DFT results

compound	space group	case	functional	density of states within about 0.4 eV of the Fermi level [states/eV per atom]
BaMoSbO6	P312	O_{i}[0] defect, periodic cell with 27 atoms	HSE12	0.090